First-principles data

formula; space group; system; theory; remark; result
Mg3Nb6O11; P-3m1, No. 164; boron atom occupying an oxygen lattice site (next to 1 Mg and 3 Nb), 1 in 22; DFT-PBEsol; -; calculated gap between filled and empty levels 0.000 eV
NiTa2O6; P42/mnm; In substituting for Ta, 1 in 8; DFT-HSE06; -; "calculated gap between filled and empty levels 1.101 eV; net spin moment of the cell 6 μB; largest spin moment on one atom 1.747 μB"
Sr3ScRhO6; R-3c; Pd substituting for Rh, 1 in 4; DFT-HSE06; -; "calculated gap between filled and empty levels 1.530 eV; net spin moment of the cell 1 μB; largest spin moment on one atom 0.527 μB"
InGa2As3; P31m; Se substituting for As (next to 4 Ga), 1 in 18; OFR2; -; calculated gap between filled and empty levels 0.000 eV
In7PAsSb5; P1; neutral Sb vacancy (site 3 of 5), 28-atom cell; DFT (LDA); -; calculated gap between filled and empty levels 0.000 eV
Y2Sc3In2N7; I4mm; O substituting for N (next to 5 Sc and 1 Y), 7.14% O; DFT-PBEsol; -; calculated gap between filled and empty levels 0.000 eV
cadmium diarsenide; I4122, No. 98; bismuth atom occupying an arsenic lattice site, 1 in 16; rVV10; -; calculated gap between filled and empty levels 0.030 eV
Hf2Zr2SnSe10; P-3m1, No. 164; neutral selenium-site vacancy (site 3 of 5), 45-atom cell; rev-vdW-DF2; -; calculated gap between filled and empty levels 0.000 eV
chalcopyrite cadmium tin arsenide; I-42d, No. 122; -; DFT (LDA); doubtful: the k-points may have missed a band edge, or a crossing of bands; calculated gap between filled and empty levels 0.016 eV
stannite Cu2CdGeSe4; I-42m; -; B1WC; -; calculated gap between filled and empty levels 0.711 eV
CaZnSb2; C2/m, No. 12; gallium atom occupying a zinc lattice site, 1 in 8; DFT-HSE06; -; calculated gap between filled and empty levels 0.000 eV
ordered In0.25Ga0.75Se0.75S0.25; -; iron atom occupying a gallium lattice site (next to 1 In, 1 S and 2 Se) in a sheet, 1 in 12; HISS; -; "calculated gap between filled and empty levels 1.626 eV; net spin moment of the cell 3 μB; largest spin moment on one atom 3.437 μB"
chalcopyrite AgGaS2; I-42d; Pd substituting for Ag, 25% Pd; r2SCAN+rVV10; -; calculated gap between filled and empty levels 0.320 eV
Pb6SSe2Te3; P1, No. 1; bismuth atom occupying a tellurium lattice site (site 2 of 3), 1 in 6; optB88-vdW; -; calculated gap between filled and empty levels 0.000 eV
Ga6N2P3As; P3m1, No. 156; selenium atom occupying an arsenic lattice site, 1 in 4; DFT-r2SCAN; doubtful: the moment doesn't fit the electron count, so bands are partly filled on this k-mesh; calculated gap between filled and empty levels 0.000 eV
ordered Hf0.75Zr0.25S0.5Se1.5; P3m1, No. 156; nitrogen atom occupying a sulfur lattice site (site 1 of 2), 1 in 8; DFT (LDA); -; calculated gap between filled and empty levels 0.000 eV
Al6P3AsSb2; P3m1, No. 156; -; DFT-PBEsol; -; calculated gap between filled and empty levels 0.060 eV
CaZrTi2O7; C2, No. 5; nitrogen atom occupying an oxygen lattice site (site 3 of 4), 1 in 21; DFT-r2SCAN; -; calculated gap between filled and empty levels 1.371 eV
copper(II) sulfate; -; two-dimensional crystal; DFT-HSE06; -; "calculated gap between filled and empty levels 3.510 eV; largest spin moment on one atom 0.750 μB"
NaSr2RuO6; P21/c, No. 14; neutral antisite sodium on the strontium sublattice, 40-atom cell; DFT-HSE06; -; "calculated gap between filled and empty levels 0.498 eV; net spin moment of the cell 3 μB; largest spin moment on one atom 0.542 μB"
ordered NbAs0.25P0.75; Pc, No. 7; neutral phosphorus-site vacancy (site 2 of 3), 32-atom cell; DFT-HSE06; doubtful; calculated gap between filled and empty levels 0.000 eV
α2-trititanium aluminide; -; molybdenum atom occupying a titanium lattice site, 1 in 18; DFT-HSE06; -; calculated gap between filled and empty levels 0.000 eV
α-silver aluminate; -; chromium atom occupying a silver lattice site, 25% Cr; PBEsol+SOC; -; calculated gap between filled and empty levels 0.000 eV
CuZn3InS5; P1, No. 1; chlorine atom occupying a sulfur lattice site (site 2 of 10), 5% Cl; SCAN0; -; "calculated gap between filled and empty levels 1.638 eV; net spin moment of the cell 1 μB; largest spin moment on one atom 0.280 μB"
K3Cd3OCl8; P1, No. 1; close pair; DFT-HSE06; -; "calculated gap between filled and empty levels 2.065 eV; net spin moment of the cell 2 μB; largest spin moment on one atom 1.013 μB"
BaTiO3; Amm2; Rb substituting for Ba, 1 in 8; DFT-HSE06; -; calculated gap between filled and empty levels 0.000 eV
Ba2HgSb2; Cmc21, No. 36; neutral mercury-site vacancy, 30-atom cell; DFT-HSE06; -; calculated gap between filled and empty levels 0.000 eV
In3Ga5Sb8; P-4m2; neutral In vacancy (site 2 of 2), 32-atom cell; DFT-r2SCAN; -; calculated gap between filled and empty levels 0.000 eV
HfSnS3Se; P3m1, No. 156; phosphorus atom occupying a sulfur lattice site (site 4 of 6), 1 in 18; HSE06+D3(BJ); -; "calculated gap between filled and empty levels 0.763 eV; net spin moment of the cell 1 μB; largest spin moment on one atom 0.453 μB"
AuGaTe2; I-42d; Hg substituting for Ga, 1 in 8; r2SCAN+D4; -; calculated gap between filled and empty levels 0.000 eV
ordered K1.5Na0.5CuAs; Pm, No. 6; neutral arsenic-site vacancy (9-fold site), 32-atom cell; SCAN0; -; "calculated gap between filled and empty levels 1.403 eV; net spin moment of the cell 1 μB; largest spin moment on one atom 0.026 μB"
Sc2IrBiO8; Cmmm, No. 65; neutral interstitial fluorine atom, 24-atom cell; r2SCANh; not the ground state; "calculated gap between filled and empty levels 0.000 eV; net spin moment of the cell 3 μB; largest spin moment on one atom 0.906 μB"